crystal	case	functional	remark	lower limit of log10 of the uptake-rate ratio Co(0001)/SiO₂ at 150 °C	lower limit of log10 of the uptake-rate ratio Co(0001)/SiO₂ at 250 °C	lower limit of log10 of the uptake-rate ratio Co(0001)/SiO₂ at 350 °C	upper bound of log_10(r_Co(0001)/r_SiO₂), r = uptake rate, at 150 °C	upper bound of log_10(r_Co(0001)/r_SiO₂), r = uptake rate, at 250 °C	upper bound of log_10(r_Co(0001)/r_SiO₂), r = uptake rate, at 350 °C
Co(0001) (clean) vs. a-SiO₂ (4.1 OH nm⁻²)	initial uptake of bis(ethylbenzene)molybdenum with no inhibitor, partial pressure of the precursor: 10 Pa	transition-state theory on optB88-vdW//r2SCAN+rVV10 (no better than guessing on published processes)	r2SCAN+rVV10 missed its lab check on sticking probabilities; first steps on ideal surfaces, not a film's selectivity; one patch of a glass that a learned potential made; the limits are for a further step that takes 1 s or no time; the slab has a lower form; this approach missed its lab check on selectivity; uptake on Co(0001) may be too high; uptake on SiO2 is rough	0.0	2.0	2.6	3.2	6.3	8.4